First-principles data

a mean-field microkinetic model on rev-vdW-DF2 (worse than guessing on published processes) predicts that thermal ALD of NbSi2 on Si-terminated NbSi2(10-12) from Nb(CH3)3Cl2, then Si3H8 (doses: 10 Pa for 2 s then 100 Pa for 10 s, with 5 s purges) (remark: this model missed its lab check; the model has no sink for the precursor's carbon, so any that stays limits growth; some by-products' volatility is assumed; saturation is unsure, as dense layers rebuild the surface; no growth of NbSi2, with solid C favoured; that may be false, as this functional puts deposition too far uphill) has a net Nb deposition per ALD cycle at 200 °C of 0.00 atoms/nm², a net Si deposition per ALD cycle at 200 °C of 0.00 atoms/nm², a net Nb deposition per ALD cycle at 300 °C of 0.00 atoms/nm² and a net Si deposition per ALD cycle at 300 °C of 0.00 atoms/nm².